{"formula": "In₇N₂P₂Sb₃", "sg": "R3m", "case": "neutral In-site vacancy (V_In) (site 5 of 7), simulation box of 42 atoms", "xc": "r²SCAN", "density of states within about 0.4 eV of the Fermi level [states/eV per atom]": 0.245}
{"formula": "Hf₂Nb₂CN₃", "sg": "P2/m", "xc": "PBEsol", "density of states within about 0.4 eV of the Fermi level [states/eV per atom]": 0.366}
{"formula": "NiAu₄Zn₃", "sg": "P4/mmm", "case": "neutral Au-site vacancy (V_Au) (next to 6 Au and 8 Zn), simulation box of 32 atoms", "xc": "r²SCAN", "density of states within about 0.4 eV of the Fermi level [states/eV per atom]": 0.435}
{"formula": "TiGa₆", "sg": "P6₃/mmc", "case": "Mg-on-Ti substitution (Mg_Ti), substituted fraction x = 1/6", "xc": "r²SCAN+D3(BJ)-ATM", "density of states within about 0.4 eV of the Fermi level [states/eV per atom]": 0.341}
{"formula": "NbSe2", "sg": "P63/mmc", "case": "Bi substituting for Se (site 2 of 2), 1 in 32", "xc": "BEEF-vdW", "remark": "doubtful: the cells may differ in a second way, such as a distortion that only some of them made, so their differences needn't come from the stated change", "density of states within about 0.4 eV of the Fermi level [states/eV per atom]": 0.634}
{"formula": "L12 NbRu₃", "case": "Lu-on-Nb substitution (Lu_Nb), substituted fraction x = 1/8", "xc": "optB88-vdW", "density of states within about 0.4 eV of the Fermi level [states/eV per atom]": 1.163}
{"formula": "HfTiCr₄", "sg": "F-43m", "case": "neutral Hf-on-Cr antisite (Hf_Cr), simulation box of 24 atoms", "xc": "r²SCAN", "density of states within about 0.4 eV of the Fermi level [states/eV per atom]": 0.728}
{"formula": "CaCu4P2", "sg": "R-3m", "case": "Si substituting for P, 1 in 8", "xc": "r²SCAN", "density of states within about 0.4 eV of the Fermi level [states/eV per atom]": 0.207}
{"formula": "Ca₃Ni₄Si₄", "sg": "I-43m", "case": "neutral Ni-on-Si antisite (Ni_Si), simulation box of 33 atoms", "xc": "r²SCAN", "remark": "doubtful: the average over energy may be far from the value at the Fermi level itself, and can even change the other way", "density of states within about 0.4 eV of the Fermi level [states/eV per atom]": 0.569}
{"formula": "L12 TaRh3", "sg": "Pm-3m", "case": "Sb substituting for Ta, 1 in 8", "xc": "PBEsol", "density of states within about 0.4 eV of the Fermi level [states/eV per atom]": 0.624}
{"formula": "LaCoGe", "sg": "P4/nmm", "case": "neutral Ge vacancy, 24-atom cell", "xc": "OFR2", "density of states within about 0.4 eV of the Fermi level [states/eV per atom]": 0.871, "spin polarisation near the Fermi level [%]": 6.82, "net spin moment of the cell [μB]": 1.568, "largest spin moment on one atom [μB]": 0.436}
{"formula": "ScV₂B₆", "sg": "P6/mmm", "xc": "LDA", "density of states within about 0.4 eV of the Fermi level [states/eV per atom]": 0.328}
{"formula": "Y₂Cu₄GaAl₃", "sg": "C222", "case": "Ge-on-Al substitution (Ge_Al) (4-fold site), substituted fraction x = 1/9", "xc": "HSE06", "density of states within about 0.4 eV of the Fermi level [states/eV per atom]": 0.388}
{"formula": "Sr₂Ir₃CuGe₄", "sg": "C222", "xc": "r²SCAN", "density of states within about 0.4 eV of the Fermi level [states/eV per atom]": 0.548}
{"formula": "L12 PtNi₃", "sg": "Pm-3m", "case": "Mg-on-Pt substitution (Mg_Pt), substituted fraction x = 1/8", "xc": "OFR2", "density of states within about 0.4 eV of the Fermi level [states/eV per atom]": 1.325, "net spin moment of the cell [μB]": 18.23, "largest spin moment on one atom [μB]": 0.688}
{"formula": "PtAu₈Ag₆", "sg": "R-3", "case": "neutral Ag-on-Au antisite (Ag_Au) (next to 6 Ag and 7 Au), simulation box of 30 atoms", "xc": "r²SCAN", "density of states within about 0.4 eV of the Fermi level [states/eV per atom]": 0.255}